## gaseous TiCl3(NHMe), name: trichloro(methylamido)titanium
ωB97X-D3(BJ) results
Hirshfeld charge on Ti: 0.46 e
minimum Hirshfeld charge on a single Cl atom: -0.17 e
highest net charge on an individual chlorine atom from Hirshfeld population analysis: -0.14 e
Hirshfeld charge on the methylamido ligand: 0.02 e